rev-vdW-DF2 predicts that a (100)-oriented Nb₆WRh surface [I4/mmm] (6.8 Å thin film) (remark: doubtful: it includes the strain energy of another functional's geometry) has a surface energy γ of 2.70 J/m^2. PET-OMat-S (machine-learned potential) gives a (001)-oriented CrCoP surface [Pnma] (6.6 Å thin film) a surface energy γ of 2.26 J/m^2. DFT-LDA gives a (110)-oriented Co₂AlSi surface [P4/mmm] (7.6 Å thin film) (remark: doubtful: it includes the strain energy of another functional's geometry) a surface energy γ of 2.27 J/m^2. EAM (force field) gives a (100)-oriented Ti₂TaW₂Mo₄ surface [C2/m] (12.7 Å thin film) a surface energy γ of 2.20 J/m^2. HSE12s predicts that a (110)-oriented Zr₅Ru₄Ni surface [P4/mmm] (6.8 Å thin film) (remark: doubtful: it includes the strain energy of another functional's geometry) has a surface energy γ of 2.25 J/m^2. r2SCAN meta-GGA predicts that the (10-10) surface of Ti2ZnAl3 [P63/mmc] (8.9 Å film) has a surface energy γ of 1.76 J/m^2. SevenNet-l3i5 (machine-learned potential) gives a (110)-oriented W₃RuIr₂ surface [P4/mmm] (7.8 Å thin film) a surface energy γ of 2.56 J/m^2. DFT (PBEsol) gives the (100) surface of LaPdNiSb2 [P4/nmm] (4.6 Å film) a surface energy γ of 0.88 J/m^2.